Crystal; Theory; Result
film of SiGe (110) on CuCl (110); r²SCAN+rVV10; "interface separation energy 1.10 J/m^2; shortest interfacial contact distance 2.27 Å; interface dipole 0.485 eV"
film of ScCl3 (0001) on ZnO (0001)B, coincidence cell 2; r²SCAN+rVV10; "interface separation energy 0.414 J/m^2; shortest interfacial contact distance 2.35 Å; interface dipole 0.0731 eV"
C2/m CuAl(001) on Fm-3m Au(111), fit 4; r²SCAN+rVV10; "interface separation energy 2.77 J/m^2; shortest interfacial contact distance 2.54 Å; work function of CuAl minus that of Au -0.827 eV"
film of AlSb (110) on Ca2Ge (011); r²SCAN+rVV10; "interface separation energy 1.13 J/m^2; shortest interfacial contact distance 2.55 Å; interface dipole 1.93 eV"